Simulation summary

1. clean W(110), reaction Mo(C6H6)2 → C12H11Mo* + H* (by C-H scission) at a full inhibitor layer of aniline (bound by aniline → C6H6N* + ½ H2; 2.7 per nm²), less one molecule per cell,, 1.48 nm² cell: r2SCAN+rVV10 (remark: a spectator ligand has slipped on or left its metal; an unconfirmed saddle; other bonds change too) transition-state Bader charge of the reacting W atom 0.34 e, transition-state Bader charge of the reacting C atom -0.54 e, transition-state Bader charge of the reacting H atom -0.19 e